When the (001) facet of tetragonal tungsten digermanide (I4/mmm, No. 139) (slab: large) is calculated with RPBE, the C adsorption energy (RPBE) is 1.82 eV, the O adsorption energy (RPBE) is 0.55 eV and the RPBE adsorption energy difference E_ads(C) − E_ads(O) is 1.27 eV.
When Ag5CuV2O8 (P1) is calculated with r2SCAN, the theoretical E_gap is 1.04 eV.
When the (20-1) surface of Sc5Se6S2 (P21) is calculated with r2SCAN+rVV10, the WF is 5.81 eV.
When BaLa4NiS4 (Cmcm) is calculated with r2SCAN, the net magnetic moment μ is 0.00 μB per atom.
We ran r2SCAN+U on CuIn3V4O16 (P2/m) and found that its volume is 13.0 Å^3/atom.
When monoclinic BiAlHf3N2 (P2/m, No. 10) is calculated with r2SCAN, the E_form is -1.08 eV/atom.
When orthorhombic PdY2Se (Cmcm, No. 63) is calculated with r2SCAN, the crystal density is 6.45 g/cm^3, the energy relative to competing phases is 15 meV/atom, the cohesive energy of the solid is 5.18 eV/atom and the density of states at the Fermi level is 0.60 per eV per atom.
When hexagonal Fe2Th2I (P63/mmc, No. 194) (face: (0 0 1)) is calculated with r2SCAN, the area fraction of {0001} facets in the Wulff shape is 57 %.
We ran r2SCAN on triclinic Zr6Sc3C8 (P1, No. 1) and found that its volume is 13.9 Å^3/atom.
We ran r2SCAN+rVV10 on GeAsSe (Pnna) and found that its net magnetic moment μ is 0.00 μB per atom.
We ran the study of doping limits (r2SCAN+rVV10, against HSE06's band edges) on hexagonal W6TaCsS14 (P-6, No. 174) and found that its Fermi-level limit for hole doping, measured upward from the top of the valence band is 1.28 eV, its n-type doping limit below the conduction band minimum is 1.03 eV and its lower of the n-type and p-type doping limits is 1.03 eV.
When In7SnCAs7S32 (P1) is calculated with HSE06, the theoretical E_gap is 2.56 eV.
When La2BC (C2/m) is calculated with r2SCAN, the E_form is -0.36 eV/atom.
When orthorhombic Hf3BN (Pnma, No. 62) is calculated with r2SCAN, the volume is 14.4 Å^3/atom.
When orthorhombic Al2Pd2NiSi (P212121, No. 19) is calculated with r2SCAN, the net magnetic moment μ is 0.00 μB per atom.
We ran HSE06 on rhombohedral Ir2Ba3O9 (R-3c, No. 167) and found that its theoretical smallest valence-to-conduction band separation at the same k-point is 2.35 eV.
When CaTe (P63/mmc) is calculated with r2SCAN+rVV10, the shear modulus of elasticity is 7 GPa and the Young modulus is 21 GPa.
When LiTcO2F4 (P-421m) is calculated with derived from HSE06, and from the study of self-trapping (r2SCAN+rVV10, with the carrier's self-interaction removed), the theoretical band gap minus the self-trapped hole level depth is 1.24 eV.
We ran r2SCAN on tetragonal ThSc2CsTe2 (P4/mmm, No. 123) and found that its net magnetic moment μ is 0.00 μB per atom.
We ran r2SCAN on tetragonal Mg3ScAsO16S3 (P-4m2, No. 115) and found that its bulk modulus B0 is 114 GPa.
When orthorhombic AlMgCuRb2Te4 (C222, No. 21) is calculated with r2SCAN+rVV10, the shear modulus of elasticity is 12 GPa and the Young modulus is 31 GPa.
We ran r2SCAN on tetragonal Al8Mg8LaCaSrCsN16 (I-4, No. 82) and found that its net magnetic moment μ is 0.00 μB per atom.
When a neutral N vacancy in Li7Zn8N8 (F-43m) (N-rich) is calculated with r2SCAN, the energy of formation is -0.07 eV.
We ran r2SCAN+rVV10 on Cu3TaPdTe4 (P-43m) and found that its net magnetic moment μ is 0.00 μB per atom.
When orthorhombic BeZnHgTe3 (Imm2, No. 44) is calculated with r2SCAN+rVV10, the crystal density is 6.47 g/cm^3, the energy relative to competing phases is 39 meV/atom and the cohesive energy of the solid is 2.65 eV/atom.
We ran HSE06 on Na3Li8CuAl12O24 (P1) and found that its net magnetic moment μ is 0.00 μB per atom.
When trigonal Nb2Zr6BaSb4S24 (P-31m, No. 162) is calculated with r2SCAN, the shear modulus of elasticity is 13 GPa and the Young modulus is 32 GPa.
We ran r2SCAN+D4 on trigonal thorium ditelluride (P-3m1, No. 164) and found that its net magnetic moment μ is 0.00 μB per atom.
When triclinic ZnLi2Si2Te2Se4 (P1, No. 1) is calculated with r2SCAN, the crystal density is 4.12 g/cm^3, the energy relative to competing phases is 62 meV/atom and the cohesive energy of the solid is 3.29 eV/atom.
We ran r2SCAN on the (10-14) facet of rhombohedral RhNi3Te8 (R-3, No. 148) and found that its WF is 4.78 eV.
When the (110) facet of monoclinic In2Ag2GeSe6 (Cc, No. 9) is calculated with r2SCAN+rVV10, the surface formation energy is 0.37 J m-2.
We ran r2SCAN on tetragonal AlAg2BO4 (I-4, No. 82) and found that its crystal density is 6.07 g/cm^3, its energy relative to competing phases is 71 meV/atom and its cohesive energy of the solid is 5.22 eV/atom.